r²SCAN predicts that the 197Au Mössbauer spectrum of Y2AuZn5 (Cmcm) has an Au quadrupole splitting of 2.74 mm/s, an EFG tensor eigenvalue V$_{zz}$ for Au of 25.7 ×10²¹ V/m² and an asymmetry parameter of the electric field gradient at Au of 0.17. r²SCAN predicts that tetragonal Sr$_2$IrPd$_3$Sn$_4$ (P$\bar{4}$m2, no. 115) has a magnitude of e²qQ/h at the Ir site of 74.0 MHz and a highest-frequency Ir NQR line of 37.0 MHz. r²SCAN predicts that orthorhombic Fe (elemental iron) (Cmcm, no. 63) has an energy of the lowest-lying plasmon of 6.78 eV. r²SCAN gives orthorhombic Cu$_3$VO$_6$ (Cmc2$_1$, no. 36) (at a temperature of 300 K) an upper cut-off frequency enclosing 90% of the integrated spectral thermal conductivity κ(ω) for 100 nm grains of 259 cm^-1. r2SCAN with HSE06 band edges gives Al-site Ga in Rh2O3(II)-type aluminium oxide (under the most favorable growth conditions for the defect) an E$_f$(q = 0, E$_F$ = E$_{VBM}$) of 0.42 eV. r²SCAN gives Na2V3SeS6 (Amm2) a magnetic moment of 0.0 μB/atom. r²SCAN predicts that Tb3Al2 (P42/mnm) has an EFG tensor eigenvalue V$_{zz}$ for Al of 1.35 ×10²¹ V/m², an asymmetry parameter of the electric field gradient at Al of 0.70, a magnitude of e²qQ/h at the Al site of 4.78 MHz and a highest-frequency Al NQR line of 1.33 MHz. r²SCAN gives cubic TaBe$_2$ (Fd$\bar{3}$m, no. 227) an energy of the lowest-lying plasmon of 18.77 eV. r²SCAN predicts that tetragonal Sc$_8$Hf (I4/mmm, no. 139) has a number of electrons per f.u. not assigned to any atom of 0.03. r²SCAN predicts that La2NiPt6B (R-3m) has an EFG tensor eigenvalue V$_{zz}$ for Pt of -25.0 ×10²¹ V/m² and an asymmetry parameter of the electric field gradient at Pt of 0.22. r2SCAN + spin-orbit coupling gives tetragonal MgFeIr$_6$ (P4/mmm, no. 123) a m$_L$(Fe) with spins along the a direction of 0.059 Bohr magnetons and an orbital moment μ$_L$ of Fe for b-axis magnetisation of 0.078 Bohr magnetons. r2SCAN with HSE06 band edges predicts that K on Ba's site in Ba3SrO4 (Cmmm) (site 2a at 0 0 0, in the growth that favours it most) (remark: further charges may be stable) has an E$_f$(q = 0, E$_F$ = E$_{VBM}$) of 0.56 eV and an E$_f$(q = -1, E$_F$ = E$_{VBM}$) of 0.78 eV. r2SCAN + spin-orbit coupling gives orthorhombic ScTi$_2$Pd$_3$ (Cmmm, no. 65) an orbital moment μ$_L$ of Sc for b-axis magnetisation of 0.005 Bohr magnetons. r²SCAN gives a neutral Al monovacancy in cubic Mn$_2$VAl (Fm$\bar{3}$m, no. 225) (Al-rich conditions) (remark: ends as V on Al's site beside a vacancy of V) a formation energy E$_f$ of 2.9 eV. r2SCAN+rVV10 gives NaBa3N (P63/mmc) a formation energy relative to the convex hull of 0.0 meV per atom, an E$_{coh}$ of 2.94 eV/atom, a N(E$_F$) of 0.47 per eV per atom, a γ$_{band}$ of 5.60 mJ/(mol K²) and a crystal density of 3.49 g/cm3. HSE06 + spin-orbit coupling predicts that orthorhombic ZrP$_2$ (zirconium diphosphide) (Pnma, no. 62) has an intrinsic S at T = 300 K (DOS scattering model) of 2 μV K⁻¹, an intrinsic S at T = 600 K (DOS scattering model) of 3 μV K⁻¹ and an intrinsic S at T = 900 K (DOS scattering model) of 8 μV K⁻¹.